Calculations on Sr₂Pd₂Sb (space group C2/c, No. 15) with r²SCAN+rVV10 yield a total magnetic moment per atom of 0.00 μB/atom.